| formula | system | theory | remark | result |
|---|---|---|---|---|
| an isolated pair of neutral Cl and Pd atoms | lowest electronic state found, head-on collision, by centre-of-mass energy | scalar-relativistic ωB97M-V | not checked against measurements | apsis of the collision at 1000 eV 0.561 Å; apsis of the collision at 3000 eV 0.3837 Å |
| isolated neutral Y–Mo atom pair | lowest electronic state found, head-on collision, by centre-of-mass energy | scalar-relativistic CCSD(T) | not checked against measurements; less sure, as one determinant describes the pair poorly | apsis of the collision at 1 eV 1.846 Å |